When a Ga atom (neighbours O at 1.83, 1.83, 1.84 and 1.89 Å; nearest metal Ga at 2.83 Å) in amorphous In-Ga-Zn oxide (In:Ga:Zn = 1:2:1) (defect-free, quenched sample 2) is calculated with r²SCAN ΔSCF (remark: not checked against measurements; a learned potential made the glass), the ΔE_B(Ga 2p) with respect to the pristine-film Ga average is 0.09 eV.